NiCu<sub>5</sub>Ga<sub>2</sub> [P4/mmm] / DFT-r2SCAN / Drude plasma energy ħΩ_p 7.62 eV / Fermi-surface rms average of v<sub>F</sub> 8.65 ×10⁵ m/s / ρλ 7.50 ×10⁻¹⁶ Ω m² / lowest plasma frequency ω<sub>p</sub> 7.04 eV / largest principal value of ω<sub>p</sub> 7.89 eV / ρλ product along the best axis 7.05 ×10⁻¹⁶ Ω m²
ThRuGa2 [P21/m] / DFT-r2SCAN / Drude plasma energy ħΩ_p 3.08 eV / Fermi-surface rms average of v<sub>F</sub> 4.10 ×10⁵ m/s / ρλ 22.7 ×10⁻¹⁶ Ω m² / lowest plasma frequency ω<sub>p</sub> 2.51 eV / largest principal value of ω<sub>p</sub> 3.59 eV / ρλ product along the best axis 17.1 ×10⁻¹⁶ Ω m²
Ca<sub>3</sub>PdGa<sub>3</sub>Sn<sub>2</sub> [P-62m] / DFT-r2SCAN / Drude plasma energy ħΩ_p 3.71 eV / Fermi-surface rms average of v<sub>F</sub> 6.37 ×10⁵ m/s / ρλ 24.1 ×10⁻¹⁶ Ω m² / lowest plasma frequency ω<sub>p</sub> 3.33 eV / largest principal value of ω<sub>p</sub> 3.89 eV / ρλ product along the best axis 23.5 ×10⁻¹⁶ Ω m²
TiIrZn<sub>2</sub> [P2<sub>1</sub>/m] / DFT-r2SCAN / Drude plasma energy ħΩ_p 3.92 eV / Fermi-surface rms average of v<sub>F</sub> 4.76 ×10⁵ m/s / ρλ 16.7 ×10⁻¹⁶ Ω m² / lowest plasma frequency ω<sub>p</sub> 2.82 eV / largest principal value of ω<sub>p</sub> 5.21 eV / ρλ product along the best axis 11.0 ×10⁻¹⁶ Ω m²
Ti<sub>6</sub>IrPt [Pm-3] / DFT-r2SCAN / Drude plasma energy ħΩ_p 3.18 eV / Fermi-surface rms average of v<sub>F</sub> 2.84 ×10⁵ m/s / ρλ 14.6 ×10⁻¹⁶ Ω m² / spin polarisation of the current 13 %
V<sub>2</sub>Ru<sub>3</sub>Pt [I4<sub>1</sub>/amd] / DFT-r2SCAN / Drude plasma energy ħΩ_p 4.09 eV / Fermi-surface rms average of v<sub>F</sub> 2.78 ×10⁵ m/s / ρλ 9.40 ×10⁻¹⁶ Ω m² / lowest plasma frequency ω<sub>p</sub> 3.61 eV / largest principal value of ω<sub>p</sub> 4.31 eV / ρλ product along the best axis 8.31 ×10⁻¹⁶ Ω m²
La<sub>2</sub>Au<sub>7</sub>Zn<sub>12</sub> [P-3] / DFT-r2SCAN / Drude plasma energy ħΩ_p 4.17 eV / Fermi-surface rms average of v<sub>F</sub> 5.52 ×10⁵ m/s / ρλ 16.6 ×10⁻¹⁶ Ω m² / lowest plasma frequency ω<sub>p</sub> 3.38 eV / largest principal value of ω<sub>p</sub> 5.41 eV / ρλ product along the best axis 9.82 ×10⁻¹⁶ Ω m²
GdB<sub>2</sub> [P6/mmm] / DFT-r2SCAN / Drude plasma energy ħΩ_p 5.07 eV / Fermi-surface rms average of v<sub>F</sub> 5.36 ×10⁵ m/s / ρλ 11.5 ×10⁻¹⁶ Ω m² / lowest plasma frequency ω<sub>p</sub> 4.95 eV / largest principal value of ω<sub>p</sub> 5.13 eV / ρλ product along the best axis 11.5 ×10⁻¹⁶ Ω m²